{"formula": "Ta3WC3", "sg": "R3m", "xc": "v2-sregTM", "electronic DOS in a window of about ±0.2 eV centered on the Fermi energy [states/eV per atom]": 0.462}
{"formula": "Bi1 Ge1 Te3", "sg": "P-1", "xc": "r2SCAN", "calculated E_LUMO − E_HOMO [eV]": 0.000}
{"formula": "MnMoP2", "sg": "P63/mmc", "case": "(11-20) surface, 4.8 Å film", "xc": "HSE06", "remark": "doubtful", "electron work function [eV]": 4.56}
{"formula": "In4 La1 Sc1 Y2", "sg": "R-3m", "xc": "r2SCAN", "electronic DOS in a window of about ±0.2 eV centered on the Fermi energy [states/eV per atom]": 0.587}